At the r2SCAN+rVV10 level, triclinic SrCaSnGeSe4 [P-1] shows an atomic volume of 27.2 Å³/atom. At the r²SCAN level, orthorhombic Ti3Co2RuSi3 [Amm2] shows a reflectance R at λ = 589 nm of 57.54 %, a refractive index n (λ = 589 nm) of 3.850, a refractive index n (λ = 193 nm) of 1.802 and a k (193 nm) of 1.829. According to LDA, Fe3Ge [Pm-3m] (spins parallel) has a calculated band-gap energy of 0.00 eV. At the PET-OMat-S (machine-learned potential) level, orthorhombic Pt3Rh2CuAl6 [Cmmm] shows a bulk modulus B of 173 GPa. At the MACE-MPA-0 (machine-learned potential) level, Ge4SnS4Te [R3m] (remark: doubtful: it relaxed to a cell whose proportions differ from the given one's by over 8%) shows an atomic volume of 23.6 Å³/atom. According to HSE06, tetragonal Sc4IrCu3 [P4/mmm] has a bulk modulus B of 105 GPa. According to MS-PBEl, C24H16F4I2N2 [P-1] (+2.4% uniaxial strain along [010], other dimensions held) (remark: doubtful) has a me* of 6.91 m0. According to PBEsol, CdHgZn3Se5 [Imm2] (+2% biaxial strain in the (001) plane) has an atomic volume of 25.1 Å³/atom.